Simulation summary

We ran DFT-PBEsol on CsRbGe2Cl6 in Pm (remark: doubtful) and found that its hole mass (harmonic mean over directions) is 2.133 m_e.
When Si2SSe3 in C2 (cell parameters taken from Ge2SSe3) is calculated with DFT-PBEsol, the hole mass (harmonic mean over directions) is 1.051 m_e.